First-principles data

monoclinic HfNpS<sub>4</sub> (space group C2/m) by r²SCAN+rVV10 shifted to the HSE06 gap => refractive index n at 589 nm for polarisation normal to (100) 2.48, real part of the refractive index for E ∥ b at 589 nm 2.86, refractive index along the c axis at 589 nm 2.96